First-principles data

compound  space group  case  functional  remark  principal ⁹¹Zr hyperfine value (smallest in size) [MHz]  principal ⁹¹Zr hyperfine value (middle in size) [MHz]  principal ⁹¹Zr hyperfine value (largest in size) [MHz]
monoclinic ZrO2  -  Ti replacing Zr (TiZr), charge -2, spin 1, about C1 symmetry, nucleus: Zr with 7 O at 1.98 to 2.32 Å, 3.93 Å from the atom with the most spin  HSE06 hybrid DFT  hardly checked against measurements for such a metal; the isotropic part is numerically unsure by about 3 MHz; the isotropic part lacks core polarization  0.82  1.09  2.06
ZrHfO4  Pc, No. 7  N interstitial (N_i), polar orthorhombic phase, Hf and Zr in alternate (001) planes, charge 0, spin 1/2, about C1 symmetry, nucleus: Zr with 7 O at 2.03 to 2.27 Å, 4.58 Å from the atom with the most spin  HSE06 hybrid DFT  the isotropic part is numerically unsure by about 3 MHz; the isotropic part lacks core polarization  -4.74  -4.83  -6.72